Simulation summary

## amorphous indium-zinc oxide (1:2 In:Zn), Zn atom (neighbours O at 1.91, 1.96, 2.01 and 2.01 Å; nearest metal In at 2.86 Å; 2.46 Å from the defect) at interstitial H (charge +1; as a hydroxyl; nearest metals Zn at 2.4 Å, Zn at 2.5 Å, Zn at 2.6 Å, In at 2.7 Å and Zn at 3.0 Å)
LAK ΔSCF on r²SCAN geometries results
remark: not checked against measurements; a learned potential made the glass; without the cell's charged background, about 0.2 eV higher per unit of positive charge
Zn 2p chemical shift in binding energy, referenced to the average of all Zn sites in the defect-free film: 0.08 eV

## GaAs, Li interstitial adjacent to substitutional Zn on the Ga site, charge 0, atom: Zn with 4 As at 2.43 to 2.50 Å and 1 Li at 2.79 Å, part of the defect
PBEsol ΔSCF on r²SCAN geometries results
remark: such values missed their lab check, which had only other elements; one k-point can split like atoms by about 0.3 eV
Zn 2p BE shift referenced to the zinc-on-gallium defect with charge -1: 0.33 eV

## amorphous oxide with a metal composition of In:Ga:Zn = 2:1:3, Zn atom (neighbours O at 1.88, 1.89 and 1.91 Å; nearest metal Ga at 3.20 Å; 2.55 Å from the defect) at an O vacancy (charge +2; the missing O was bonded to 1 Ga and 3 Zn; nearest metals Zn at 2.3 Å, Zn at 2.4 Å, Zn at 2.6 Å, Ga at 3.0 Å and Zn at 3.4 Å)
LAK ΔSCF on r²SCAN geometries results
remark: not checked against measurements; a learned potential made the glass; without the cell's charged background, about 0.2 eV higher per unit of positive charge
Zn 2p chemical shift in binding energy, referenced to the average of all Zn sites in the defect-free film: 0.72 eV

## amorphous InGaZnO4 of low density (5.24 g/cm³), metal atom (of those within 4 Å) whose 1s level changes most at an O vacancy (charge +2)
HSE06 ΔSCF on r²SCAN geometries results
remark: not checked against measurements; a learned potential made the glass; without the cell's charged background, about 0.2 eV higher per unit of positive charge; some sites aren't minima in HSE06; most sites include a lasting rearrangement of the glass
Zn 2p XPS binding-energy shift from the element's average in the defect-free film (mean over 21 Zn-occupied sites): 0.63 eV
Zn 2p CLS (min. of 21 Zn sites, site BE minus average Zn BE in the defect-free film): -0.80 eV
highest zinc 2p binding-energy shift among the 21 sites occupied by zinc, with that element's mean in the defect-free film taken as zero: 1.35 eV
ΔEB(Zn 2p) relative to the Zn average in the defect-free film (mean of the 12 sites coordinated to 3 O): 0.85 eV

## amorphous gallium-zinc oxide (1:5 Ga:Zn), Zn atom (neighbours O at 1.93, 1.96, 1.99 and 2.00 Å; nearest metal Zn at 2.93 Å), no defects, quench #4
r²SCAN ΔSCF results
remark: not checked against measurements; a learned potential made the glass
Zn 2p chemical shift in binding energy, referenced to the average of all Zn sites in the defect-free film: -0.04 eV

## amorphous gallium-zinc oxide (1:2 Ga:Zn), Zn atom (neighbours O at 1.85, 1.90, 2.03 and 2.31 Å; nearest metal Zn at 2.82 Å; 2.3 Å from the defect) at an O vacancy (charge +2; the missing O was bonded to 1 Ga and 2 Zn; nearest metals Zn at 2.3 Å, Zn at 2.6 Å, Ga at 2.9 Å, Zn at 3.1 Å and Zn at 3.1 Å)
HSE06 ΔSCF on r²SCAN geometries results
remark: not checked against measurements; a learned potential made the glass; without the cell's charged background, about 0.2 eV higher per unit of positive charge
Zn 2p chemical shift in binding energy, referenced to the average of all Zn sites in the defect-free film: 0.56 eV

## amorphous gallium-zinc oxide (5:1 Ga:Zn), Zn atom (neighbours O at 1.91, 1.95, 1.99 and 2.03 Å; nearest metal Ga at 2.83 Å; 2.49 Å from the defect) at an O vacancy (charge +2; the missing O was bonded to 2 Ga and 1 Zn; nearest metals Ga at 2.0 Å, Ga at 2.1 Å, Zn at 2.5 Å, Ga at 3.6 Å and Zn at 3.7 Å)
LAK ΔSCF on r²SCAN geometries results
remark: not checked against measurements; a learned potential made the glass; without the cell's charged background, about 0.2 eV higher per unit of positive charge
Zn 2p chemical shift in binding energy, referenced to the average of all Zn sites in the defect-free film: 0.56 eV

## amorphous oxide with a metal composition of In:Ga:Zn = 3:1:1, Zn atom (neighbours O at 1.84, 1.93, 1.94 and 2.10 Å; nearest metal Ga at 2.89 Å; 2.39 Å from the defect) at an O vacancy (charge +2; the missing O was bonded to 1 In, 1 Ga and 1 Zn; nearest metals In at 2.1 Å, Ga at 2.1 Å, Zn at 2.4 Å, In at 3.2 Å and Ga at 3.3 Å)
LAK ΔSCF on r²SCAN geometries results
remark: not checked against measurements; a learned potential made the glass; without the cell's charged background, about 0.2 eV higher per unit of positive charge
Zn 2p chemical shift in binding energy, referenced to the average of all Zn sites in the defect-free film: 0.14 eV

## amorphous InGaZn4O7 with an amorphous Al2O3 overlayer, Zn atom (bonded to 4 O at 1.98 to 2.22 Å; 2.5 Å from the defect's centre; 1.2 Å into the amorphous Al2O3 from the interface) at N on O's site with added H (charge +5; spin moment 1 μB; 1.1 Å into the amorphous InGaZn4O7 from the interface) in a stack
PBEsol ΔSCF on HSE06 geometries results
remark: atoms' shifts narrowly missed their lab check; one small model of the interface; the mean of any spin-split line; includes a wider rearrangement of the stack; atoms move off their sites; includes this model's interface dipole
Zn 2p core-level shift with respect to the mean binding energy in the interior of a-InGaZn4O7 without the defect: 1.94 eV

## amorphous indium-zinc oxide (1:5 In:Zn), Zn atom (neighbours O at 1.83, 1.89 and 1.94 Å; nearest metal Zn at 2.65 Å; 2.32 Å from the defect) at an O vacancy (charge +2; the missing O was bonded to 2 In and 2 Zn; nearest metals Zn at 2.3 Å, Zn at 2.4 Å, In at 2.4 Å, In at 2.7 Å and Zn at 2.9 Å)
HSE06 ΔSCF on r²SCAN geometries results
remark: not checked against measurements; a learned potential made the glass; without the cell's charged background, about 0.2 eV higher per unit of positive charge
Zn 2p chemical shift in binding energy, referenced to the average of all Zn sites in the defect-free film: 0.56 eV

## bixbyite In2O3 (space group #206), substitutional Zn on the In site adjacent to substitutional Zn on the In site, charge 0, on the In site with 6 O at 2.13 to 2.23 Å, atom: Zn with 6 O at 2.02 to 2.33 Å, part of the defect
r²SCAN ΔSCF results
remark: such values missed their lab check, which had only other elements
Zn 2p BE shift referenced to the zinc-on-indium defect with charge -1: 0.51 eV
Zn 2p BE shift due to initial-state effects, relative to the Zn-on-In defect at q = -1: 0.53 eV
core-hole screening contribution to the Zn 2p binding-energy shift with respect to substitutional Zn_In with charge -1: -0.02 eV

## beta-Ga2O3 (space group C2/m), Sn on Ga's site next to Zn on Ga's site, charge 0, on the Ga site with 6 O at 1.94 to 2.07 Å, atom: Zn with 6 O at 1.99 to 2.27 Å, part of the defect
HSE06 ΔSCF on r²SCAN geometries results
remark: such values missed their lab check, which had only other elements
Zn 2p BE shift referenced to the zinc-on-gallium defect with charge -1: 0.47 eV

## amorphous gallium-zinc oxide (1:1 Ga:Zn), Zn atom (neighbours O at 1.88, 1.89 and 1.90 Å; nearest metal Zn at 2.80 Å; 2.51 Å from the defect) at an O vacancy (charge +2; the missing O was bonded to 2 Ga and 1 Zn; nearest metals Zn at 2.5 Å, Ga at 2.9 Å, Ga at 2.9 Å, Zn at 2.9 Å and Ga at 3.1 Å)
r²SCAN ΔSCF results
remark: not checked against measurements; a learned potential made the glass; includes a lasting rearrangement of the glass; without the cell's charged background, about 0.2 eV higher per unit of positive charge
Zn 2p chemical shift in binding energy, referenced to the average of all Zn sites in the defect-free film: 0.93 eV

## amorphous In-Zn oxide (In:Zn = 1:1), Zn atom (neighbours O at 1.95, 1.96, 2.05 and 2.18 Å; H at 1.83 Å; nearest metal Zn at 2.76 Å; 1.83 Å from the defect) at an O vacancy with one H 4.6 Å away (charge -1; as H on metal; the missing O was bonded to 3 In and 1 Zn; the metals nearest to the vacant site are In at 1.7 Å, In at 2.3 Å, In at 2.5 Å, In at 2.5 Å and Zn at 3.5 Å)
r²SCAN ΔSCF results
remark: not checked against measurements; a learned potential made the glass; it may ionize in a larger cell; metals trap two of the electrons, and in HSE06 such forms are almost never as stable as charge +1; without the cell's charged background, about 0.2 eV higher per unit of positive charge
Zn 2p chemical shift in binding energy, referenced to the average of all Zn sites in the defect-free film: -0.22 eV

## amorphous oxide with a metal composition of In:Ga:Zn = 1:1:4, Zn atom (with a share of the trapped electrons; neighbours O at 1.95, 2.00 and 2.15 Å; nearest metal In at 2.72 Å; 1.75 Å from the defect) at an O vacancy (charge 0; the missing O was bonded to 2 In and 2 Zn; nearest metals In at 1.5 Å, Zn at 1.8 Å, Zn at 2.2 Å, Ga at 3.0 Å and In at 3.1 Å)
r²SCAN ΔSCF results
remark: not checked against measurements; a learned potential made the glass
Zn 2p chemical shift in binding energy, referenced to the average of all Zn sites in the defect-free film: 0.26 eV

## amorphous gallium-zinc oxide (2:1 Ga:Zn), metal with a share of the trapped electrons at interstitial H (charge -1; with two electrons trapped on metals)
HSE06 ΔSCF on r²SCAN geometries results
remark: not checked against measurements; a learned potential made the glass; without the cell's charged background, about 0.2 eV higher per unit of positive charge; some sites may ionize in a larger cell; some sites aren't minima in HSE06; most sites include a lasting rearrangement of the glass
Zn 2p XPS binding-energy shift from the element's average in the defect-free film (mean over 21 Zn-occupied sites): -0.35 eV
Zn 2p CLS (min. of 21 Zn sites, site BE minus average Zn BE in the defect-free film): -1.10 eV
highest zinc 2p binding-energy shift among the 21 sites occupied by zinc, with that element's mean in the defect-free film taken as zero: 0.31 eV
ΔEB(Zn 2p) relative to the Zn average in the defect-free film (mean of the 3 sites coordinated to 2 O): -0.23 eV
ΔEB(Zn 2p) relative to the Zn average in the defect-free film (mean of the 18 sites coordinated to 3 O): -0.37 eV